Calculated properties

Crystal & Space group & System & Theory & Remark & Result \\
\hline
Pd7ZnAs2Te2 & I4/mmm, no. 139 & neutral palladium-site vacancy (VPd) (6-fold site), 24-atom cell & r2SCAN+rVV10 & - & D(E) averaged from about 0.4 eV below to about 0.4 eV above EF 0.472 states/eV per atom \\
MgSnAt4 & C2/m, no. 12 & nanosheet, 2 layers & r2SCAN+rVV10 & - & IP 5.30 eV \\
CoRhF6(11-20) & R-3, no. 148 & 9.9 Å film & HISS & doubtful: this k-mesh is coarse for a metal & CBM depth below vacuum 7.57 eV \\
YAgPd4Bi2 & P4/mmm, no. 123 & - & PET-MAD-S 1.6 (machine-learned potential) & - & YPd2Bi–AgPd2Bi mixing energy (P4/mmm endmembers as reference) -11.26 meV atom⁻¹ \\
Mg3Sc12Zr & P4/mmm, no. 123 & cadmium replacing scandium (CdSc) (site 2 of 5), 1 in 24 & r2SCAN & - & lattice parameter a 4.606 angstrom; unit-cell edge length c 18.16 angstrom; avg. dopant–NN distance (12 neighbors) 3.187 angstrom; atomic volume change ΔΩ/Ω0 -0.895 % \\
TiNi6Ge6 & P6/mmm & (10-11) surface, 7.5 Å film & PBEsol & - & average nearest-neighbor distance 2.397 angstrom; z_max − z_min of the slab's atomic positions 6.099 angstrom; closest atom–atom distance 2.329 angstrom \\
Cu2ZnGeTe4 & I-4 & Cr substituting for Cu (site 2 of 2), 1 in 8 & r2SCAN+rVV10 & doubtful: it includes the strain energy of another functional's geometry & substitution energy 0.44 eV \\
wolframite-type nickel molybdate(001) & - & 4.9 Å film & PBEsol & not the ground state & specific surface energy 0.96 J/m² \\